Computed values

formula; symmetry; functional; mean distance from the Sn site to its 4 nearest neighbours [Å]
Sn2SSe3; Cm; r2SCAN+D3(BJ); 2.518
monoclinic Sn4Mg4TeSSe6; Cm, no. 8; GGA-PBEsol; 2.943